r²SCAN+rVV10 gives P63/mmc MoS2(0001) on Imm2 SrSi6N8(010) a W_sep of 0.305 J/m2, a shortest interatomic distance across the interface of 3.10 angstrom and an interfacial dipole of 0.0530 eV. r²SCAN+rVV10 gives R-3m RbHoO2(0001) on Pnma SrGd2O4(100) a W_sep of 1.01 J/m2, a shortest interatomic distance across the interface of 2.66 angstrom and an interfacial dipole of -2.61 eV. r²SCAN+rVV10 gives SmSF(001) grown on NaCl(100) a W_sep of 0.689 J/m2, a shortest interatomic distance across the interface of 2.65 angstrom and an interfacial dipole of 1.78 eV. r²SCAN+rVV10 predicts that Cr2AlC(0001) grown on TeO2(100) (remark: this method failed a lab check: work of separation) has a W_sep of 3.21 J/m2. r²SCAN+rVV10 predicts that LaCuO3(01-12) grown on Y2MoO6(100) (remark: this method failed a lab check: work of separation) has a W_sep of 1.72 J/m2. r²SCAN+rVV10 predicts that BaBr2(100) grown on Rb2PtS2(001) has a W_sep of 0.193 J/m2, a shortest interatomic distance across the interface of 3.40 angstrom and an interfacial dipole of 0.665 eV. r²SCAN+rVV10 predicts that Al(100) grown on CoSi(100) has a W_sep of 2.73 J/m2, a shortest interatomic distance across the interface of 2.28 angstrom and a ΔΦ (Al relative to CoSi) of -0.348 eV. r²SCAN+rVV10 predicts that LaSe(100) grown on W2C(101) has a W_sep of 1.99 J/m2, a shortest interatomic distance across the interface of 2.51 angstrom and a ΔΦ (LaSe relative to W2C) of -2.23 eV. r²SCAN+rVV10 predicts that Rb2S(110) grown on As2Se3(010) has a W_sep of 0.400 J/m2, a shortest interatomic distance across the interface of 2.31 angstrom and an interfacial dipole of -1.89 eV. r²SCAN+rVV10 predicts that MgPd(111) grown on Cu(111) has a W_sep of 2.86 J/m2, a shortest interatomic distance across the interface of 2.52 angstrom and a ΔΦ (MgPd relative to Cu) of -0.477 eV. r²SCAN+rVV10 predicts that Fe4N(110) grown on Cu6Sn5(001) has a W_sep of 3.04 J/m2, a shortest interatomic distance across the interface of 2.45 angstrom and a ΔΦ (Fe4N relative to Cu6Sn5) of -0.639 eV. r²SCAN+rVV10 predicts that HfN(100) grown on FeF2(001) (remark: this method failed a lab check: work of separation) has a W_sep of 2.13 J/m2. r²SCAN+rVV10 predicts that Cmc21 SrBi2Ta2O9(100) on Fd-3m Si(110), fit 3 has a W_sep of 2.38 J/m2, a shortest interatomic distance across the interface of 1.66 angstrom and an interfacial dipole of 0.216 eV. r²SCAN+rVV10 predicts that Sn(101) grown on V3B4(001), lattice match 3 has a W_sep of 3.21 J/m2, a shortest interatomic distance across the interface of 2.65 angstrom and a ΔΦ (Sn relative to V3B4) of 0.0227 eV. r²SCAN+rVV10 predicts that TaTe4(100) grown on MoP(10-10) has a W_sep of 0.539 J/m2, a shortest interatomic distance across the interface of 2.68 angstrom and a ΔΦ (TaTe4 relative to MoP) of -0.601 eV. r²SCAN+rVV10 gives W2C(101) grown on Au(100), lattice match 4 a W_sep of 3.36 J/m2, a shortest interatomic distance across the interface of 2.51 angstrom and a ΔΦ (W2C relative to Au) of -0.879 eV. r²SCAN+rVV10 gives Mg3NF3(100) grown on NaBr(100) a W_sep of 0.749 J/m2, a shortest interatomic distance across the interface of 2.61 angstrom and an interfacial dipole of -1.15 eV. r²SCAN+rVV10 predicts that Bi4Se3(0001) grown on Ru(0001) has a W_sep of 1.93 J/m2, a shortest interatomic distance across the interface of 2.46 angstrom and a ΔΦ (Bi4Se3 relative to Ru) of -0.644 eV. r²SCAN+rVV10 gives SiSe2(110) grown on AgLaOS(001) a W_sep of 0.478 J/m2, a shortest interatomic distance across the interface of 2.66 angstrom and an interfacial dipole of -0.423 eV. r²SCAN+rVV10 gives YCuO2(11-20) grown on cubic CdS(100) a W_sep of 1.04 J/m2, a shortest interatomic distance across the interface of 2.26 angstrom and an interfacial dipole of -1.10 eV. r²SCAN+rVV10 predicts that F-43m AlP(110) on P4/nmm Ba2OTe(001) has a W_sep of 0.373 J/m2, a shortest interatomic distance across the interface of 2.70 angstrom and an interfacial dipole of 1.05 eV. r²SCAN+rVV10 predicts that AlInAs2(100) [zincblende (110)] grown on La2SiO5(10-1) has a W_sep of 1.25 J/m2, a shortest interatomic distance across the interface of 1.79 angstrom and an interfacial dipole of 1.70 eV. r²SCAN+rVV10 gives I4/mcm W5Si3(110) on P-3m1 HfSe2(0001) (remark: this method failed a lab check: work of separation) a W_sep of 0.923 J/m2. r²SCAN+rVV10 gives hexagonal NbN(10-10) grown on KNbO3(100), lattice match 2 (remark: this method failed a lab check: work of separation) a W_sep of 0.714 J/m2. r²SCAN+rVV10 predicts that GeAsSe(001) grown on orthorhombic BiVO4(010) has a W_sep of 0.357 J/m2, a shortest interatomic distance across the interface of 2.95 angstrom and an interfacial dipole of -0.394 eV. r²SCAN+rVV10 predicts that TiSi2(010) [Cmcm] grown on Ca3SnO(100) (remark: this method failed a lab check: work of separation) has a W_sep of 1.58 J/m2. r²SCAN+rVV10 gives La2O2Te(101) grown on CaS(100), lattice match 2 a W_sep of 0.722 J/m2, a shortest interatomic distance across the interface of 2.37 angstrom and an interfacial dipole of -1.28 eV. r²SCAN+rVV10 gives I222 Ag2BaSnS4(010) on Pmn21 Ag3AsS4(010) a W_sep of 0.356 J/m2, a shortest interatomic distance across the interface of 2.64 angstrom and an interfacial dipole of -0.0239 eV. r²SCAN+rVV10 predicts that Pb(111) grown on HgCdTe2(100) [zincblende (110)], lattice match 2 (remark: this method failed a lab check: work of separation) has a W_sep of 0.455 J/m2. r²SCAN+rVV10 gives NdAlO3(10-14) grown on CdZnTe2(100) [zincblende (110)] a W_sep of 0.772 J/m2, a shortest interatomic distance across the interface of 1.96 angstrom and an interfacial dipole of -0.648 eV. r²SCAN+rVV10 predicts that SrBi2O4(100) grown on NdAlO3(10-14), lattice match 2 has a W_sep of 0.442 J/m2, a shortest interatomic distance across the interface of 2.52 angstrom and an interfacial dipole of -0.900 eV. r²SCAN+rVV10 predicts that P63/mmc RhTe(10-10) on Pmc21 AlGaN2(100) [wurtzite (11-20)], fit 2 (remark: this method failed a lab check: work of separation) has a W_sep of 0.829 J/m2.